La₄Os₄AlGa (C2, monoclinic) was studied in DFT (PBEsol), where its average distance from the Os site to the atoms in its nearest-neighbour shell equals 2.843 Å.